compound & symmetry & case & functional & theoretical smallest valence-to-conduction band gap at the same k-point [eV] & measured \\
\hline
MgCd₄Zn₂Te₇ & Imm2 & uniaxial strain ε = +2% along [100] & HSE & 1.758 & - \\
zinc-blende cadmium(II) selenide & - & +1.6% biaxial strain parallel to (110) & GW (G0W0@HSE06) & 1.698 & unstrained CdSe (zincblende, F-43m): band gap = 1.7 eV (300 K) \\
Lu₂S₂Te & P3̄m1 & - & r²SCAN & 2.577 & - \\
C10H10Br4 & P21/c & at 4 GPa & r²SCAN & 2.962 & - \\